Calculated properties

## Au1 Mn2 Zr3 in P4/mmm, tetragonal
r²SCAN results
single-crystal elastic constant C33: 213.3 GPa
single-crystal elastic constant C44: 35.67 GPa
ν (Hill average): 0.356

## Ca1 Hf1 Ni2 in P4/mmm, tetragonal
GGA-PBEsol results
single-crystal elastic constant C33: 149.0 GPa
single-crystal elastic constant C44: 30.87 GPa
ν (Hill average): 0.294

## Ag1 Ta8 in I4/mmm, tetragonal
GGA-PBEsol results
single-crystal elastic constant C33: 271.0 GPa
single-crystal elastic constant C44: 86.85 GPa
ν (Hill average): 0.354
longitudinal wave velocity of the polycrystalline aggregate: 4.198 km s⁻¹
polycrystalline transverse sound velocity: 1.993 km s⁻¹
Debye temperature derived from elastic moduli: 256.7 K

## Al2 Pt3 in P6<sub>3</sub>/mmc, hexagonal
GGA-PBEsol results
single-crystal elastic constant C33: 281.1 GPa
single-crystal elastic constant C44: 53.85 GPa
ν (Hill average): 0.293
longitudinal wave velocity of the polycrystalline aggregate: 4.748 km s⁻¹
polycrystalline transverse sound velocity: 2.568 km s⁻¹
Debye temperature derived from elastic moduli: 336.7 K